Computed values

Q: What does DFT (r2SCAN) give for O vacancy with added H near the amorphous Al2O3/amorphous SiO2 interface (in the amorphous Al2O3, 5.2 Å away from interface 1) (remark: one site in one model; the passivant doesn't stay bonded at the defect; includes a wider rearrangement of the stack; its depth differs with its charge; the same calculation in HSE06 missed its lab check)?
A: The (+3/+1) charge transition level above the a-Al2O3 VBM is 2.70 eV.